Computed values

compound & case & functional & remark & isotropic component of the ¹⁷⁷Hf hyperfine tensor [MHz] & dipolar ¹⁷⁷Hf hyperfine coupling constant T (A∥ = a_iso + 2T) [MHz] \\
\hline
monoclinic HfO2 & La atom occupying a Hf lattice site neighboring a Sn atom occupying a Hf lattice site, charge 0, spin 1/2, about C1 symmetry, nucleus: Hf with 7 O at 2.03 to 2.21 Å, 2.18 Å from the atom with the most spin & HSE06 & the isotropic part lacks core polarization & -10.3 & -0.55 \\